Calculated properties

NiAgIr6 (P4/mmm) was studied in PET-OMat-S (machine-learned potential), where its elastic constant C44 equals 128.8 GPa, its Poisson's ratio (Hill average) equals 0.319, its longitudinal speed of sound in a polycrystal equals 4.664 km/s, its transverse speed of sound in a polycrystal equals 2.407 km/s and its elastic Debye temperature equals 329.2 K. LiLuPdGe (F-43m) was studied in PBEsol, where its elastic constant C44 equals 68.10 GPa, its Poisson's ratio (Hill average) equals 0.308, its longitudinal speed of sound in a polycrystal equals 4.195 km/s, its transverse speed of sound in a polycrystal equals 2.208 km/s and its elastic Debye temperature equals 291.0 K. SrGa2P2 (P63/mmc) was studied in PET-OMat-S (machine-learned potential), where its elastic constant C44 equals 44.75 GPa, its Poisson's ratio (Hill average) equals 0.201, its longitudinal speed of sound in a polycrystal equals 5.346 km/s, its transverse speed of sound in a polycrystal equals 3.271 km/s and its elastic Debye temperature equals 378.7 K. Co1 Fe3 Ni4 (P4/mmm) was studied in EAM (force field), where its elastic constant C44 equals 106.5 GPa, its Poisson's ratio (Hill average) equals 0.325, its longitudinal speed of sound in a polycrystal equals 5.172 km/s, its transverse speed of sound in a polycrystal equals 2.636 km/s and its elastic Debye temperature equals 392.6 K.